Calculations on a surface Hf atom (bonded to 6 O, and to N of the adsorbate; 1.8 Å below the adsorbate-free surface's top heavy atom) beside the adsorbed product of the step O-Sn(NMe2)3* + H2O → O-Sn(NMe2)2(OH)* + HNMe2 (earlier: Sn(NMe2)4 binds at O-H and loses NMe2 as HNMe2) on HfO2(-111) (monoclinic, hydroxylated, 2.3 terminal OH nm⁻² + 2.3 bridging OH nm⁻²) (surface coverage 0.76 nm⁻²) with HSE06 ΔSCF on r2SCAN+rVV10 geometries (remark: its lab check passed, but had no case like this; the product may have lower forms; less sure for a transition metal in a compound) yield a Hf 4f7/2 CLS relative to the substrate component of 0.13 eV.